Calculated properties

[GFN1-xTB (tight binding)] NiSi2 (Fm-3m), -2% [001] uniaxial strain: lowest zone-center optical phonon frequency (negative if imaginary) = 168.2 cm^-1
[HSE06@PBE] BaCaZr2O6 (Imm2), +4.5% shear strain between [001] and [010]: calculated direct gap Eg,dir = 5.559 eV
[r²SCAN] ordered W0.75Mo0.25O3 (Cm), +1.2% [100] uniaxial strain (remark: doubtful): electron effective mass = 0.45 m_0
[MACE-MPA-0 (machine-learned potential)] Ag2NbOsO6 (R-3): elastic stiffness coefficient c44 = 62.76 GPa